Simulation summary

Compound	Space group	System	Theory	Remark	Result
rhombohedral strontium hexafluoroplumbate	R-3	-	r²SCAN	-	lattice parameter a 7.170 Å; cell parameter along the c axis 7.299 Å; density 6.267 g cm⁻³; ⟨d_NN⟩ 2.154 Å
tetragonal Mg1 O3 Zn2	I4/mmm	at 4.5 gigapascals	r²SCAN	-	lattice parameter a 2.985 Å; cell parameter along the c axis 12.65 Å; density 5.984 g cm⁻³; ⟨d_NN⟩ 2.099 Å; shortest O–X distance (X in the first shell) 2.088 Å; distance from oxygen to the furthest atom in its first coordination sphere 2.124 Å
orthorhombic Co2 Hf1 Zn1 Zr1	Imm2	+1.5% uniaxial deformation along [010]	r²SCAN	-	lattice parameter a 4.010 Å; unit-cell parameter b 5.256 Å; cell parameter along the c axis 7.356 Å; density 9.704 g cm⁻³; ⟨d_NN⟩ 2.472 Å; shortest Hf–X distance (X in the first shell) 2.616 Å
trigonal Al2 As1 Sb1	P3m1	at 1.5 gigapascals	r²SCAN	-	lattice parameter a 4.147 Å; cell parameter along the c axis 6.855 Å; density 4.076 g cm⁻³; ⟨d_NN⟩ 2.504 Å; shortest Al–X distance (X in the first shell) 2.455 Å; distance from aluminum to the furthest atom in its first coordination sphere 2.653 Å
rhombohedral F6 In1 Na2 Tl1	R3	-	r²SCAN	-	lattice parameter a 5.886 Å; cell parameter along the c axis 15.90 Å; density 5.005 g cm⁻³; ⟨d_NN⟩ 2.176 Å; shortest In–X distance (X in the first shell) 2.079 Å; distance from indium to the furthest atom in its first coordination sphere 2.104 Å
monoclinic cadmium metatantalate	C2/m	-	r²SCAN	-	lattice parameter a 9.972 Å; unit-cell parameter b 3.792 Å; cell parameter along the c axis 7.053 Å; density 7.889 g cm⁻³; ⟨d_NN⟩ 1.912 Å; β (conventional cell) 115.8 degrees
rhombohedral Hg1 S1 Te3 Zn3	R3m	-	r²SCAN	-	lattice parameter a 4.276 Å; cell parameter along the c axis 42.20 Å; density 6.051 g cm⁻³; ⟨d_NN⟩ 2.561 Å
CuNCO	Cmcm	-	r2SCAN+D3(BJ)	doubtful	lattice parameter a 4.080 Å
orthorhombic Al4 As1 P3	Amm2	-	r²SCAN	-	lattice parameter a 3.906 Å; unit-cell parameter b 7.810 Å; cell parameter along the c axis 11.04 Å; density 2.719 g cm⁻³; ⟨d_NN⟩ 2.379 Å; shortest Al–X distance (X in the first shell) 2.366 Å
tetragonal Au2 Cu2 Sb1 Sn1	I4mm	biaxially strained by +2% in the (001) plane	r²SCAN	-	lattice parameter a 4.295 Å; cell parameter along the c axis 12.21 Å; density 11.23 g cm⁻³; ⟨d_NN⟩ 2.683 Å; shortest Sb–X distance (X in the first shell) 2.768 Å; distance from antimony to the furthest atom in its first coordination sphere 3.045 Å
monoclinic Au2 Cs3 P2 Rb1	Pm	biaxially strained by -3% in the (001) plane	r²SCAN	-	lattice parameter a 6.301 Å; unit-cell parameter b 6.447 Å; cell parameter along the c axis 6.996 Å; density 5.802 g cm⁻³; ⟨d_NN⟩ 3.006 Å; shortest P–X distance (X in the first shell) 2.402 Å
orthorhombic Au1 Ba2	Amm2	-	r²SCAN	-	lattice parameter a 5.072 Å; unit-cell parameter b 4.315 Å; cell parameter along the c axis 12.20 Å; density 5.868 g cm⁻³; ⟨d_NN⟩ 3.377 Å